First-principles data

With DFT (r2SCAN), we obtain for NZP-type SrZr4P6O24 an energy above hull of 0.0 meV/atom, a cohesive energy of 6.26 eV/atom and a density of 3.28 g/cm³. Experimentally, Sr0.5Zr2(PO4)3 (alloy, R-3) has a density of 3.33 g/cm³ (ceramic, X-ray density, XRD Rietveld refinement).
With DD-RSH-CAM, we obtain for interstitial Mg in BaMg5Bi4 (space group P-3m1) (remark: further charges may be stable) a transition level above valence band (+2/+1) of 0.53 eV, a transition level below conduction band (+2/+1) of 0.03 eV, a transition level above valence band (+1/0) of 0.56 eV and a transition level below conduction band (+1/0) of 0.00 eV.
With DFT (r2SCAN), we obtain for a (111)-oriented surface of Ga2Au (space group Fm-3m, #225) (outermost layer Ga, subsurface Au) an outer atoms move out from slab middle (Ga) of -0.06 Å.
With DFT (r2SCAN), we obtain for La3RhO6 (space group R-3) a formation energy of -2.98 eV/atom.
With hybrid DFT (HSE06), we obtain for a defect pair of a Be-for-Ga substitution and a Ga-on-As antisite defect in gallium arsenide (remark: another spin is within 0.1 eV) a net spin moment (charge +1) of 0 μB.
With r2SCAN with HSE06 band edges, we obtain for a Si-for-Ga substitution in Ga4CdAs4S (space group R3m, #160) (Wyckoff 3a (0, 0, 0.4), at the chemical potential limit that most favors the defect) a formation energy with Fermi level at valence band top (charge +1) of -0.56 eV and a formation energy with Fermi level at valence band top (charge 0) of 0.67 eV.
Calculations on a (101)-oriented surface of CuMnLaGe2 (space group I-4m2, #119) (outermost layer La, subsurface Cu) with DFT (r2SCAN) yield a work function of 2.08 eV.
Calculations on a (01-15)-oriented surface of Sc3S2 (space group R-3m, #166) (outermost layer Sc, subsurface S, Sc and S) with DFT (r2SCAN) yield a work function of 3.11 eV.
Calculations on the (110) surface of jadeite (NaAlSi2O6) (space group C2/c) (ending in O over AlO) with DFT (r2SCAN) yield a filled surface states above valence top of 0.11 eV, an empty surface states below conduction bottom of 0.70 eV and a tensile surface stress averaged over directions of 1.9 N/m.
With DFT (r2SCAN), we obtain for a (100)-oriented surface of GaIn3P4 (space group P-43m, #215) (outermost layer a half layer of In, subsurface 2 P) an outer atoms move out from slab middle (In) of -1.10 Å.
With r2SCAN with HSE06 band edges, we obtain for Si on Al's site in delafossite CuAlO2 (space group R-3m) (in the growth that favours it most) a formation energy with Fermi level at valence band top (charge +1) of 0.25 eV, a formation energy with Fermi level at valence band top (charge 0) of 3.62 eV and a formation energy with Fermi level at valence band top (charge -1) of 7.34 eV.
With DFT (r2SCAN), we obtain for a neutral Al vacancy in full-Heusler AlMnCo2 (under aluminum-rich conditions) (remark: ends as Co on Al's site beside a vacancy of Co) a formation energy of 2.85 eV.
With r2SCAN with HSE06 band edges, we obtain for a Ge-on-Zr antisite defect in ZrGe2O6 (space group C2/c, #15) a unpaired electrons (charge +1) of 1, a unpaired electrons (charge 0) of 0.00 and a unpaired electrons (charge -2) of 0.00.
Calculations on a neutral Ca vacancy in Ru3CoCa2B4 (space group P-4m2, #115) (under calcium-rich conditions) with DFT (r2SCAN) yield a unrelaxed formation energy of 3.82 eV and a change of net moment of 0.0 μB.
With DFT (r2SCAN), we obtain for the (101) surface of AgAsS (space group Pnma) (ending in S over Ag, from the bulk band edges) an electron affinity of 4.60 eV.
Calculations on a (010)-oriented surface of Nd2Te5 (space group Cmcm, #63) (outermost layer 2 Te, subsurface Nd and Te) with r2SCAN+rVV10 yield a surface energy of 0.18 J/m2.